Calculated properties

Calculations on the (100) PbP7 surface [P21/c] (P-terminated, with P and Pb beneath) with r²SCAN yield a tensile surface stress τ averaged over in-plane directions of 0.7 N/m. With r²SCAN, we obtain for the (100) PtNiSb4 surface [P2/m] (terminated by a half-occupied layer of Ni, with Sb beneath) a tensile surface stress τ averaged over in-plane directions of 0.7 N/m. With r²SCAN, we obtain for the (10-10) Zn2LaBaGe2 surface [P-3m1] (terminated by a half-occupied layer of BaLa, with ZnGe beneath) a tensile surface stress τ averaged over in-plane directions of 0.7 N/m. With r²SCAN+rVV10, we obtain for the (110) surface of K2PdBr4 [P4/mmm] (ending in half a plane of K over Br) a tensile surface stress τ averaged over in-plane directions of -0.1 N/m. With r²SCAN, we obtain for the (001) Ti2Zr2N3 surface [C2/m] (Ti-terminated, with N beneath) a tensile surface stress τ averaged over in-plane directions of 1.9 N/m. Calculations on the (100) AuAgTa surface [P4/nmm] (AuAgTa-terminated, with AuAgTa beneath) with r²SCAN yield a tensile surface stress τ averaged over in-plane directions of 1.5 N/m. Calculations on the (102) BeMgSe2 surface [I-42d] (Se-terminated, with Mg2Be2Se2 beneath) with r²SCAN yield a tensile surface stress τ averaged over in-plane directions of 0.2 N/m. With r²SCAN, we obtain for the (111) Rh8Sr3B6 surface [Fmmm] (terminated by a half-occupied layer of Sr, with Rh beneath) a tensile surface stress τ averaged over in-plane directions of 1.6 N/m.